Computed values

Calculations on the removal of one surface atom as SiH2(g) on Si(100)-p(2×2) + 3.4 H/nm², adsorbed on the bare buckled-dimer surface (surface unit cell of 1.18 nm²) with r²SCAN+rVV10 (remark: not checked against measurements; an upper bound) yield a removal energy (at the easiest site found, with any ligands taken from the surface) of 6.58 eV.

With HSE06//r²SCAN+rVV10, we obtain for the removal of one surface atom as HfF4(g) on hydroxylated m-HfO₂(1̄11) (2.3 nm⁻² terminal OH, 2.3 nm⁻² bridging OH) with 3.1 nm⁻² adsorbed HF (surface unit cell of 1.31 nm²) (remark: not checked against measurements; an upper bound) a removal energy (at the easiest site found, with any ligands taken from the surface) of 6.73 eV.

With r²SCAN+rVV10, we obtain for the removal of one surface atom as SiF3(g) on initially bare Si0.5Ge0.5(100), with buckled dimers (p(2×2)), after adsorbing 6.5 F per nm² (surface unit cell of 1.23 nm²) (remark: not checked against measurements; a rebuilt layer, which a real surface needn't reach; an upper bound; one random arrangement of the alloy) a removal energy (at the easiest site found, with any ligands taken from the surface) of 3.00 eV.

Calculations on the removal of one surface atom as CuH(g) on initially clean Cu(111) after adsorption of 13.7 H atoms per nm² (surface unit cell of 0.66 nm²) with rev-vdW-DF2//r²SCAN+rVV10 (remark: not checked against measurements; an upper bound) yield a removal energy (at the easiest site found, with any ligands taken from the surface) of 3.80 eV.